Simulation summary

- Y2LuInO (P4/mmm): r2SCAN DOS near EF (about ±0.2 eV) 0.618 states/eV per atom, unscreened plasma energy averaged over polarisation directions 3.917 eV, free-carrier plasma energy in the ab plane 4.025 eV, unscreened plasma frequency along c 3.691 eV, mean ρ0 × λ over crystal directions 14.35 10⁻¹⁶ Ω m², basal-plane ρλ 13.69 10⁻¹⁶ Ω m²
- Ti3Pd2Zn (P4mm): PBEsol DOS near EF (about ±0.2 eV) 0.841 states/eV per atom, spin polarization P close to the Fermi level -8.92 %, modulus of rigidity (Hill average) 46.91 GPa, polycrystalline Young's modulus (Hill) 127.4 GPa, single-crystal elastic constant C11 187.4 GPa, single-crystal elastic constant C12 126.2 GPa
- tin carbide (SnC) (Imm2): HSE06 DOS near EF (about ±0.2 eV) 0.097 states/eV per atom
- Zn3Ag (Cmmm): HSE06 DOS near EF (about ±0.2 eV) 0.203 states/eV per atom, mean magnitude of the group velocity on the Fermi surface 12.57 10⁵ m/s
- Ti4N5 (I4/m): HSE06 DOS near EF (about ±0.2 eV) 0.173 states/eV per atom
- CaLaPd2As2 (P-3m1): OFR2 DOS near EF (about ±0.2 eV) 0.281 states/eV per atom
- VMo2CrO6 (R3): vdW-DF-cx DOS near EF (about ±0.2 eV) 0.467 states/eV per atom
- TiTaNbIr (F-43m): WC DOS near EF (about ±0.2 eV) 0.763 states/eV per atom, mean magnitude of the group velocity on the Fermi surface 3.631 10⁵ m/s
- CuBiTe (Pmn21): r²SCAN+rVV10 (remark: doubtful) DOS near EF (about ±0.2 eV) 0.303 states/eV per atom
- Zr2Zn3In (Pmm2): LDA DOS near EF (about ±0.2 eV) 0.553 states/eV per atom
- rock-salt tin arsenide (Fm-3m), under 3 GPa: LDA DOS near EF (about ±0.2 eV) 0.295 states/eV per atom, mean magnitude of the group velocity on the Fermi surface 15.69 10⁵ m/s
- CoCuIn3 (P3m1), (11-20) biaxial strain, ε∥ = +3%, ε⊥ = 0: r2SCAN DOS near EF (about ±0.2 eV) 0.370 states/eV per atom, unscreened plasma energy averaged over polarisation directions 4.071 eV, mean ρ0 × λ over crystal directions 18.52 10⁻¹⁶ Ω m², strain energy per atom 21.89 meV/atom, ⟨σ∥⟩ (tension positive) 5.939 GPa
- MgLa3N (Pm-3m), keeping the MgY3N lattice: PBEsol+SOC DOS near EF (about ±0.2 eV) 0.756 states/eV per atom
- CaAuSi2 (P63/mmc): r²SCAN+rVV10 DOS near EF (about ±0.2 eV) 0.244 states/eV per atom
- RuN2 (Pnnm), +1.5% uniaxial strain along [001]: HSE12s DOS near EF (about ±0.2 eV) 0.195 states/eV per atom, strain energy per atom 2.426 meV/atom, uniaxial stress (tension positive) 5.938 GPa
- Au7Ga (Fm-3m): r²SCAN+SOC DOS near EF (about ±0.2 eV) 0.323 states/eV per atom
- V4MoAl (P4/mmm), under 4 GPa: HSE06 DOS near EF (about ±0.2 eV) 0.526 states/eV per atom
- MgLa2Y (P4/mmm): optB88-vdW DOS near EF (about ±0.2 eV) 1.258 states/eV per atom, mean magnitude of the group velocity on the Fermi surface 2.786 10⁵ m/s
- CsKIn2Pb2 (P4mm), shear strain of +1.12% between the [100] and [001] directions: PBEsol (remark: doubtful) DOS near EF (about ±0.2 eV) 0.167 states/eV per atom
- TiCuB (Cmcm): LDA DOS near EF (about ±0.2 eV) 0.345 states/eV per atom
- tetragonal SrCuO2: LDA DOS near EF (about ±0.2 eV) 0.181 states/eV per atom, mean magnitude of the group velocity on the Fermi surface 6.666 10⁵ m/s
- WTi3 (Cmmm): r²SCAN+SOC DOS near EF (about ±0.2 eV) 1.730 states/eV per atom, mean magnitude of the group velocity on the Fermi surface 2.340 10⁵ m/s
- ScPdAgZn (F-43m): mBEEF DOS near EF (about ±0.2 eV) 0.486 states/eV per atom, mean magnitude of the group velocity on the Fermi surface 6.703 10⁵ m/s
- PbSi3Ge4 (Pm): LDA DOS near EF (about ±0.2 eV) 0.040 states/eV per atom
- HfNb2WP4 (Pmm2): optB86b-vdW DOS near EF (about ±0.2 eV) 0.349 states/eV per atom
- YCuPdIn (F-43m), keeping the YPtPdIn lattice: PBEsol DOS near EF (about ±0.2 eV) 0.588 states/eV per atom, mean magnitude of the group velocity on the Fermi surface 5.575 10⁵ m/s, unscreened plasma energy averaged over polarisation directions 5.224 eV, mean ρ0 × λ over crystal directions 11.05 10⁻¹⁶ Ω m²
- ZrTiSi4 (Amm2): LDA DOS near EF (about ±0.2 eV) 0.240 states/eV per atom
- VWCN (R-3m): PBEsol DOS near EF (about ±0.2 eV) 0.593 states/eV per atom, modulus of rigidity (Hill average) 104.3 GPa, polycrystalline Young's modulus (Hill) 281.9 GPa, single-crystal elastic constant C11 486.5 GPa, single-crystal elastic constant C12 191.4 GPa, single-crystal elastic constant C13 243.8 GPa
- ScZrZn (P4/nmm): HISS DOS near EF (about ±0.2 eV) 0.536 states/eV per atom
- Au2AgZn (P4/mmm), under 12 GPa: r2SCAN DOS near EF (about ±0.2 eV) 0.245 states/eV per atom, mean magnitude of the group velocity on the Fermi surface 11.39 10⁵ m/s
- NbVS3Te (P3m1): rVV10 DOS near EF (about ±0.2 eV) 0.600 states/eV per atom, spin polarization P close to the Fermi level 9.44 %, modulus of rigidity (Hill average) 21.76 GPa, polycrystalline Young's modulus (Hill) 56.92 GPa, single-crystal elastic constant C11 146.2 GPa, single-crystal elastic constant C12 49.54 GPa
- Mg3Pt2ZnGa3 (P-62m): PBEsol DOS near EF (about ±0.2 eV) 0.281 states/eV per atom